DFT results

formula, space group, system, functional, remark, ΔE_f [eV]
graţianite (MnBi2S4), -, "V(Bi)^{0} (7-fold site), 28-atom supercell, referenced to the pure elements", MS1, not the ground state; doubtful: it includes the strain energy of another functional's geometry, 1.7
ordered Rb0.8K0.2H, "R-3m, #166", "V(Rb)^{0} (site 2 of 2), 40-atom supercell, referenced to the pure elements", r2SCAN+D4, -, 3.4
ordered Mg0.25Cd0.75Se, "P3m1, #156", "V(Cd)^{0} (site 3 of 3), 32-atom supercell, referenced to the pure elements", PBEsol, -, 3.5
Cs2BiCl5 (cesium bismuth chloride), "I4mm, #107", "V(Cs)^{0}, 32-atom supercell, referenced to the pure elements", r2SCAN, -, 5.5
ordered CaIn0.5Ga0.5N, "P4mm, #99", "V(Ga)^{0}, 24-atom supercell, referenced to the pure elements", LDA, doubtful: it includes the strain energy of another functional's geometry, 2.9
alpha-cristobalite GeO2, "P4_12_12, #92", "V(Ge)^{0}, supercell of 24 atoms, under germanium-rich conditions", LDA, doubtful: it includes the strain energy of another functional's geometry, 11.9
Al2MnWO8 (aluminum manganese tungsten oxide), "Cmmm, #65", "V(O)^{0} (next to 1 Al, 1 Mn and 1 W), 48-atom supercell, referenced to the pure elements", HSE06, doubtful: it includes the strain energy of another functional's geometry, 2.3
intermetallic Rh2Pd7, "P-31m, #162", "V(Rh)^{0}, supercell of 27 atoms, under palladium-rich conditions", HSE06, doubtful: it includes the strain energy of another functional's geometry, 1.5